First-principles data

Task: estimate the r2SCAN on HSE06 geometries result for the Mg_Ga–Mn_Ga pair in hexagonal GaN (charge -1, spin 2, about Cs symmetry, nucleus: Ga with 4 N at 1.92 to 1.96 Å, 3.21 Å from the atom with the most spin, mean of 2 alike).
Answer: e²qQ/h for ⁶⁹Ga -10.6 MHz and spin-up minus spin-down electron count in the atom's Voronoi cell 0.009 electrons